Calculated properties

Calculations on a neutral Si atom on Ga's site in clean GaP (110) facet (1.25 nm² simulation cell) with RPBE//r²SCAN+rVV10 (remark: r2SCAN+rVV10 missed its lab check) yield a segregation energy, 6th atomic layer → first (top) atomic layer (negative = favourable) of -0.66 eV, a segregation energy, 6th atomic layer → 2nd atomic layer (negative = favourable) of -0.50 eV, a segregation energy, 6th atomic layer → 3rd atomic layer (negative = favourable) of -0.38 eV and a layer-6-to-layer-4 segregation energy, negative values favour segregation of -0.23 eV.
With HSE06, we obtain for Tc substituting for Ga in β-Ga$_2$O$_3$ (C2/m) (charge +1, spin 3/2, on the Ga site with 6 O at a mean 2.00 Å, about Cs symmetry, nucleus: Ga with 6 O at 1.91 to 2.13 Å, 3.14 Å from the atom with the most spin, mean of 2 alike) (remark: the isotropic part lacks core polarization) a smallest-magnitude principal value of the ⁶⁹Ga hyperfine tensor of 22.9 MHz, an intermediate-magnitude principal value of the ⁶⁹Ga hyperfine tensor of 23.0 MHz and a ⁶⁹Ga principal hyperfine coupling constant (largest in magnitude) of 26.1 MHz.
Calculations on the aqueous cleavage of the Zn-S bond of Zn(OH)(H2O)2-SH (a cluster model of ZnS) by HBr (3 further explicit waters, etchant at 1 mol/L, its parts already together, direct path with no adduct) with ωB97M-V/SMD//B3LYP-D4 (remark: this method missed its lab check; includes the metal's uptake of water; the metal may hold too few waters) yield an E$_{el}$(reactant complex) − E$_{el}$(separated reactants) of -132.0 kJ/mol, an electronic energy of the transition state relative to the separated reactants (Zn-Br forms and Zn-S breaks) of -84.3 kJ/mol and an electronic energy ΔE of the product complex referenced to the free reactants of -88.4 kJ/mol.
With HSE06 on r²SCAN geometries, we obtain for an O atom (bonded to 4 In; 3.53 Å from the defect) at an O vacancy (charge +2; the missing O was bonded to 3 In; nearest metals In at 2.5 Å, In at 2.6 Å, In at 2.6 Å, In at 3.4 Å and In at 3.4 Å) in amorphous In-Zn oxide (In:Zn = 5:1) (remark: such values missed their lab check; a learned potential made the glass; the sign means little, as η is near 1) a ¹⁷O quadrupole coupling constant (C_Q) of 2.64 MHz.
Calculations on a wurtzite GaN (0001) slab model (space group P63mc, 7 cation layers, no substrate) (2×2 cell of 35 Å², terminated by 3 OH⁻ (positive face) and 3 H⁺ (negative face), with 1 Ga replaced by Y in the surface cation layer at the negative face) with r²SCAN on r²SCAN+rVV10 geometries (remark: the same calculation in r2SCAN+rVV10 missed its lab check) yield a segregation energy relative to the middle of the film (negative = favorable) of -0.036 eV per Y.
With HSE06 ΔSCF, we obtain for a Si atom (bonded to 3 O at 1.66 to 1.70 Å and 1 Si at 2.39 Å; 1.5 Å from the defect's centre; 1.9 Å into the amorphous SiO2 from the interface) at an O vacancy (charge 0; 3.1 Å into the amorphous SiO2 from the interface) in a stack of SiO$_2$ on (11-20)-oriented SiC (4H polytype) (remark: atoms' shifts narrowly missed their lab check; one small model of the interface; the frozen core made Si's shifts 12% too large in test molecules; includes this model's interface dipole) a Si 2p core-level shift relative to the mean binding energy inside defect-free 4H-SiC of 1.40 eV.
With HSE06 on r²SCAN geometries, we obtain for cleavage on the (10-10) plane of SiO$_2$ (P3$_1$21) (low-quartz structure, puckered cut whose two faces mesh to a depth of 1.15 Å, O atoms topmost on each) (remark: not checked against measurements; the slab may have begun to change phase, so it may depend on the thickness; may depend on the slab's thickness) a relaxed work of separation W$_{sep}$ in the 1×1 surface cell (both surfaces combined) of 3.15 J/m2.
With LAK ΔSCF on r²SCAN geometries, we obtain for a Ga atom (with a share of the trapped electrons; neighbours O at 1.88, 1.90 and 1.94 Å; nearest metal Ga at 2.55 Å; 1.68 Å from the defect) at an O vacancy (charge 0; the missing O was bonded to 2 In and 2 Ga; nearest metals Ga at 1.6 Å, Ga at 1.7 Å, In at 2.6 Å, In at 2.8 Å and Ga at 3.4 Å) in amorphous indium-gallium oxide (2:1 In:Ga) (remark: not checked against measurements; a learned potential made the glass; includes a lasting rearrangement of the glass) a gallium 2p core-level binding energy minus its mean value in the film without defects of 0.04 eV.
With optB86b-vdW on r²SCAN geometries, we obtain for vacancy-mediated migration of Cd in IrAl (Pm-3m) (on the Ir sublattice, in a pair with one Ir vacancy) (remark: the same calculation in r2SCAN missed its lab check; an upper bound) a Q at fixed vacancy concentration of 4.25 eV.
With harmonic transition-state theory on r²SCAN+rVV10//rev-vdW-DF2, we obtain for the reaction AlH(CH3)2* → Al(CH3)2* + H* on Al-terminated γ-TiAl(110) precovered with 17.5 F per nm² (periodic surface cell of 1.37 square nanometres) (remark: the same calculation in rev-vdW-DF2 missed its lab check on clean surfaces' barriers; the surface itself rearranges; the layer has a lower arrangement that the search missed; the barrier may be too high, as the path starts above the reactants' lowest state; the layer rearranges into a higher form than its reference, and a lower one may exist; the search may have missed a lower arrangement of the layer; may include a further rebuilding of the surface; the slab's lower magnetic state isn't used) a 300 °C reverse rate constant per site at unit coverages, log10(k/s⁻¹) of -4.9.
With transition-state theory with Eckart tunneling on ωB97M-V//ωB97X-D3(BJ), we obtain for the gas-phase protolysis Ti(CH3)2Cp2 + HCl → Ti(CH3)2CpCl + CpH (remark: this method missed its lab check on rates; a lower saddle may exist) a log10 per-collision reaction probability (HPL, 100 °C) of -23.4, a log10 per-collision reaction probability (HPL, 200 °C) of -19.3, a log10 per-collision reaction probability (HPL, 300 °C) of -16.6 and a log10 per-collision reaction probability (HPL, 400 °C) of -14.7.
Calculations on H$_3$PO$_4$-induced scission of the Si–O linkage of Si(OH)$_3$-OH in the aqueous phase (no extra explicit H2O, [etchant] = 1 M, associative mechanism) with ωB97M-V/C-PCM//B3LYP-D4 (remark: this method missed its lab check) yield a Gibbs free energy of the reactant complex relative to the separated reactants at 25 °C of 14.1 kJ/mol, a ΔG at 25 °C from the separated reactants to the first transition state (Si–O bond formation with hydrogen transfer) of 59.6 kJ/mol, a ΔG(INT1, adduct) at 25 °C relative to separated reactants of 34.9 kJ/mol, a Gibbs free energy of the second intermediate (adduct) relative to the separated reactants at 25 °C of 32.1 kJ/mol, a Gibbs free energy of TS2 (Si–O bond cleavage) relative to the separated reactants at 25 °C of 30.0 kJ/mol and a Gibbs free energy of the product complex relative to the separated reactants at 25 °C of 4.9 kJ/mol.
Calculations on an O atom (neighbours Ga at 1.84 Å (which has 5 O), Ga at 1.92 Å (5 O), In at 2.07 Å (5 O)) in amorphous indium-gallium oxide (1:5 In:Ga) (defect-free, melt-quenched sample 1, broadened by 1 eV, energy scale aligned to the experimental peak of ZnO) with r²SCAN with a full core hole (remark: not checked against measurements; a learned potential made the glass) yield an O K-edge absorption cross section at the 1st of 3 peaks of 1.21 Mb, an O K-edge absorption cross section at the 2nd of 3 peaks of 0.83 Mb and an O K-edge absorption cross section at the 3rd of 3 peaks of 0.65 Mb.
With rev-vdW-DF2, we obtain for the reaction CH3OH* → CH3* + OH* on Ru(10-15) precovered with 1.8 PhEt per nm² (1.69 nm² cell, PhEt: ethylbenzene) (remark: this method missed its lab check on clean surfaces' barriers; the clean surface was searched harder than the layer; only an estimate, as no saddle converged; the clean surface's cell may differ in width) a change in transition-state energy from the clean surface, with both energies relative to the gas of 0.71 eV.
With RPBE on r²SCAN geometries, we obtain for Sb migration by the vacancy mechanism in OsAl (Pm-3m) (on Os's site, paired with a vacancy of Os) (remark: not checked against measurements) a vacancy–solute binding energy, positive for attraction of 0.30 eV.
Calculations on an added Y atom in a-WSi$_2$ (geometry-optimized from the largest cavities, site average) with PBEsol on r²SCAN geometries (remark: the same calculation in r2SCAN missed its lab check; a learned potential made the glass; other atoms move most in some hops; single hops understate the barrier to diffusion) yield a smallest single-jump activation barrier of 1.70 eV and a solution energy at the transition state of the lowest-barrier hop (bulk Y reference) of 0.36 eV.
With PBEsol, we obtain for a single Ru adatom on two layers of pseudomorphic Rh on Cu(111) (remark: not checked against measurements; a lower site may have been missed; the adatom is metastable, as it's lower once it enters or rearranges the surface; the adatom is partly embedded, or the surface buckles under it; probably depends on the cell's size; functionals disagree on its spin; the added element's arrangement is assumed) a lowest-barrier direction's hop activation energy of 0.320 eV, a ΔE$_{hop}$, second easiest direction of 0.320 eV and an energy barrier for the exchange mechanism with a surface atom of 0.811 eV.
Calculations on the reaction La-O + HBr → La-Br + H-O of one molecule with one La-O bond in amorphous La2O3 (at one 2.48 Å bond picked as typical, with the attacked La bonded to 7 O, and the leaving O to 4 La at angles of 93°, 98° and 103° to the bond) with r²SCAN on r²SCAN+rVV10 geometries (remark: the same calculation in r2SCAN+rVV10 missed its lab check on reaction energies; a learned potential made the glass; other bonds change too; the search is unsure in glasses with a metal; the molecule falls apart with no barrier; the attacked bond doesn't fully break; includes a lasting rearrangement of the glass) yield a reaction energy relative to the gas-phase molecule and the pristine glass (negative = exothermic) of -0.71 eV.
With r2SCAN, we obtain for an O atom (bonded to 2 Ga and 2 Zn; 2.90 Å from the defect) at an O vacancy holding one H (charge -1; as H on metal; the missing O was bonded to 1 Ga and 2 Zn; nearest metals Zn at 1.5 Å, Zn at 2.1 Å, Ga at 2.7 Å, Ga at 2.9 Å and Ga at 3.4 Å) in amorphous Ga-Zn oxide (Ga:Zn = 1:1) (remark: such values missed their lab check; a learned potential made the glass; metals trap two of the electrons) a ¹⁷O quadrupole coupling constant (C_Q) of 3.43 MHz and a quadrupolar asymmetry parameter η$_Q$ of 0.23.
Calculations on a defect pair of Ca substituting for Al and Zr substituting for Al in wurtzite AlN (charge -1, spin 1/2, about Cs symmetry, nucleus: Al with 4 N at 1.87 to 1.92 Å, 3.0 Å from the atom with the most spin) with PBEsol on HSE06 geometries yield a ²⁷Al quadrupolar coupling constant of -2.73 MHz and a net spin within the atom's Voronoi cell of 0.020 electrons.
With optB88-vdW//rev-vdW-DF2, we obtain for Ir(CF$_3$C(O)CC(CF$_3$)O)* on Ir(100) (remark: the same calculation in rev-vdW-DF2 missed its lab check) an energy of formation from Ir(s), H$_2$O(g), CH$_4$(g), HF(g) and H$_2$(g) of 8.80 eV.
Calculations on a defect pair of Fe substituting for Ga and Mg substituting for Ga in wurtzite GaN (ground-state configuration in each charge state) with r2SCAN (remark: not checked against measurements) yield a defect relaxation volume in charge state -1 at E$_F$ = E$_{VBM}$ of 3.7 Å^3, a trace of the relaxation volume tensor for q = -1, E$_F$ at the CBM of -2.0 Å^3, a strain derivative of the defect formation energy, dE_f/dε, for biaxial tension in the (001) plane, q = -1, E$_F$ at the VBM of -61 meV/% and a slope of defect formation energy vs. tensile strain, uniaxial stress along [100], charge -1, Fermi level at the valence band edge of -20 meV/%.
Calculations on rutile-phase GeO$_2$ (space group P42/mnm) with 2.08% of the Ge atoms replaced by Ta (7.5×10²⁰ cm⁻³) (neutral dopants arranged periodically, fixed undoped r2SCAN cell, without spin-orbit interaction) with TASK on r²SCAN geometries (remark: not checked against measurements) yield a computed VBM-referenced mean energy of the in-gap impurity band (IB) for majority spin of 3.39 eV, a computed lowest energy of the dopant-induced majority-spin band in the gap, referenced to the top of the valence band of 3.38 eV, a computed top of the spin-up (majority) in-gap impurity band, referenced to the valence band top of 3.39 eV, a proportion of majority-spin in-gap impurity band states occupied by electrons of 96 %, a projection of the spin-up (majority) in-gap impurity band onto the Ta atom of 77 % and a fraction of the majority-spin in-gap impurity band localized on the nearest neighbors of Ta of 3 %.
Calculations on gaseous MoH2F3 (name: trifluorodihydridomolybdenum) with binary-encounter-Bethe (BEB) theory on Hartree-Fock orbitals with an ωB97M-V threshold (remark: not checked against measurements) yield an ionization rate constant K$_{iz}$ for Maxwellian electrons at T$_e$ = 2 eV of 6.2e-17 m³/s.